When As$_2$PSSc$_4$ [No. 10] is calculated with DFT (r2SCAN), the electrons per atom (filled shells, P 3p) is 4.1, the band centre from the Fermi level (filled shells, P 3p) is -3.33 eV, the electrons per atom (filled shells, S 3p) is 4.8 and the band centre from the Fermi level (filled shells, S 3p) is -5.12 eV.
When O$_8$Ra$_2$Rh$_3$ [No. 2] is calculated with DFT (r2SCAN), the distance to the next valence band of its spin is 0.00 eV.
We ran r2SCAN+rVV10 on Bi$_4$MnSe$_7$ [No. 12] and found that its bulk modulus is 40 GPa.
We ran r2SCAN+rVV10 on Bi$_3$K$_3$MnSe$_8$ [No. 166] and found that its energy above hull is 72 meV/atom, its cohesive energy is 3.17 eV/atom, its density is 5.20 g/cm³ and its formation energy with spin-orbit coupling is -0.748 eV/atom.
We ran r2SCAN+U+rVV10 on Fe2PoCl8 [C2/m] and found that its distance to the next valence band of its spin is 0.10 eV.
We ran DFT (r2SCAN) on Y2AgGa3 [P63/mmc] and found that its mean Bader basin volume (Y) is 16.3 Å³, its mean Bader basin volume (Ag) is 24.3 Å³ and its mean Bader basin volume (Ga) is 22.5 Å³.
When GeNTh [No. 11] is calculated with DFT (r2SCAN), the field gradient Vzz (Th) is 30.2 ×10²¹ V/m², the field gradient's asymmetry (Th) is 0.23, the quadrupole coupling size (Th) is 2270 MHz, the highest NQR line (Th) is 674 MHz, the field gradient Vzz (Ge) is -3.06 ×10²¹ V/m² and the field gradient's asymmetry (Ge) is 0.76.
We ran DFT (r2SCAN) on Mg$_5$PdZn$_2$ [No. 140] and found that its nearest neighbours (Zn–Zn) is 2.47 Å, its nearest neighbours (Mg–Zn) is 2.74 Å and its nearest neighbours (Mg–Pd) is 2.84 Å.
When NiCu9Au2 [P-1] is calculated with DFT (r2SCAN), the plasma frequency is 6.44 eV, the rms Fermi velocity is 8.50 ×10⁵ m/s, the resistivity times mean free path is 10.5 ×10⁻¹⁶ Ω m², the lowest plasma frequency is 6.11 eV, the highest plasma frequency is 6.89 eV and the resistivity times mean free path along best axis is 9.25 ×10⁻¹⁶ Ω m².
We ran DFT (r2SCAN) on Ga$_2$RhY$_8$ [No. 12] and found that its electrons per atom (filled shells, Y 4d) is 2.0, its band centre from the Fermi level (filled shells, Y 4d) is -1.37 eV, its electrons per atom (filled shells, Rh 4d) is 8.4, its band centre from the Fermi level (filled shells, Rh 4d) is -2.68 eV, its electrons per atom (filled shells, Ga 4s) is 1.2 and its band centre from the Fermi level (filled shells, Ga 4s) is -6.28 eV.
We ran r2SCAN shifted to the HSE06 gap on AlFO [No. 14] and found that its onset of direct absorption at 1 per μm is 7.67 eV, its calculated onset above band gap is 0.52 eV, its onset of direct absorption at 10 per μm is 8.73 eV, its direct absorption at 589 nm is 0.00 per μm and its efficiency of an ideal solar cell 0.5 μm thick by direct absorption is 0.0 %.
When RhSSb [No. 198] is calculated with DFT (r2SCAN), the bulk modulus is 131 GPa.
We ran DFT (r2SCAN) on Cu4AuAl [C2/m] and found that its states at the Fermi level is 0.29 per eV per atom.
We ran DFT (r2SCAN) on Cu$_2$NiY [No. 63] and found that its mean Bader charge (Y) is 1.65 e, its mean Bader charge (Ni) is -0.63 e and its mean Bader charge (Cu) is -0.51 e.
We ran DFT (r2SCAN) on BiGe$_2$Pd$_7$ [No. 139] and found that its electrons per atom (filled shells, Pd 4d) is 9.3, its band centre from the Fermi level (filled shells, Pd 4d) is -3.23 eV, its electrons per atom (filled shells, Ge 4s) is 1.4, its band centre from the Fermi level (filled shells, Ge 4s) is -9.62 eV, its electrons per atom (filled shells, Ge 4p) is 2.7 and its band centre from the Fermi level (filled shells, Ge 4p) is -4.34 eV.
When bradaczekite (As$_3$Cu$_4$NaO$_{12}$) is calculated with r2SCAN+U, the net moment is 0.0 μB/atom.
We ran DFT (r2SCAN) on Li$_2$MgO$_6$Pt$_2$ [No. 12] and found that its energy of formation is -1.5 eV/atom.
We ran DFT (r2SCAN) on Au$_2$LaY [No. 123] and found that its mean Bader basin volume (La) is 23.0 Å³, its mean Bader basin volume (Y) is 15.3 Å³ and its mean Bader basin volume (Au) is 30.4 Å³.
We ran DFT (r2SCAN) on B$_6$CoSc$_2$ [No. 55] and found that its volume is 9 Å³/atom.
When K$_3$S$_4$Tl$_2$ [No. 15] is calculated with r2SCAN+rVV10, the energy of formation is -0.9 eV/atom.
When Au$_5$GaMg$_2$ [No. 55] is calculated with DFT (r2SCAN), the calculated band gap with spin-orbit coupling is 0.00 eV.
We ran r2SCAN+rVV10 on Bi$_2$Ca$_2$Sr [No. 164] and found that its electron density of states mass is 1.5 m_e, its effective density of conduction states at 300 K is 4.7e+19 per cm³, its distance to the next conduction band is 0.66 eV, its hole mass is 0.51 m_e, its hole density of states mass is 0.90 m_e and its effective density of valence states at 300 K is 2.1e+19 per cm³.
We ran DFT (r2SCAN) on Ba$_2$Mn$_2$NP$_2$ [No. 12] and found that its quadrupole coupling size (N) is 0.477 MHz and its highest NQR line (N) is 0.411 MHz.
We ran r2SCAN+U+rVV10 on YMnCl₆ [No. 5] and found that its electron mass within layers is 3.6 m_e, its electron density of states mass is 2.5 m_e, its effective density of conduction states at 300 K is 9.8e+19 per cm³, its distance to the next conduction band of its spin is 4.07 eV, its distance to the conduction bottom of the other spin is 2.71 eV and its hole mass is 2.1 m_e.
When BiRh$_7$ [No. 225] is calculated with DFT (r2SCAN), the unscreened plasma energy of free electrons is 5.73 eV, the lowest plasmon is 22.36 eV, the plasmonic quality −ε1/ε2 at 633 nm is 0.58, the sunlight absorbed by an opaque piece is 25 %, the daylight through a 10 nm film is 14 % and the mean interband ε2 from 800 to 2500 nm is 77.
When Sc2ZrGa6 [P6/mmm] is calculated with DFT (r2SCAN) (remark: metallic, and in good metals electrons carry most of the heat), the bulk over shear modulus is 1.72, the longitudinal sound speed is 5.24 km/s, the transverse sound speed is 3.00 km/s, the mean sound speed is 3.33 km/s, the Debye temperature is 382 K and the minimum lattice thermal conductivity is 0.93 W/(m K).
We ran DFT (r2SCAN) on TcPO5 [C2/c] and found that its mean electron mass is 3.90 m_e.
When Cr$_3$Mo$_4$ [No. 139] is calculated with DFT (r2SCAN), the volume is 14 Å³/atom.
We ran r2SCAN+rVV10 on CoIrTe₄ [No. 10] and found that its field gradient Vzz (Co) is 2.38 ×10²¹ V/m², its field gradient's asymmetry (Co) is 0.30, its quadrupole coupling size (Co) is 24.1 MHz and its highest NQR line (Co) is 5.13 MHz.
We ran r2SCAN shifted to the HSE06 gap on Na2CuPd2O6 [C2/m] and found that its calculated onset above band gap is 0.13 eV, its onset of direct absorption at 10 per μm is 3.23 eV, its direct absorption at 589 nm is 0.00 per μm and its efficiency of an ideal solar cell 0.5 μm thick by direct absorption is 8.4 %.
We ran DFT (r2SCAN) on Na5Li3Ti2S8 [C2/c] and found that its electron mass (at 9° from a) is 2.0 m_e, its electron mass (along b) is 3.0 m_e and its electron mass (at 9° from the normal to the ab plane) is 3.3 m_e.
We ran DFT (r2SCAN) on CuNaPbS$_2$ [No. 13] and found that its mean electron mass is 0.40 m_e.